DFT results

clean Pt(111) surface, surface Pt atom (bonded to 9 Pt, and to Si of the adsorbate; 0.1 Å above the adsorbate-free surface's top heavy atom) beside reacted SiHCl3 (split into Cl3Si (on Pt) and H (on Pt)), adsorbate coverage of 0.94 per nm²
functional: r²SCAN+rVV10
remark: other products may be lower
min. Pt-Pt bond distance: 2.79 Å
maximum bond distance r_max(Pt–Pt): 2.86 Å
Pt–Si(ads) bond length: 2.24 Å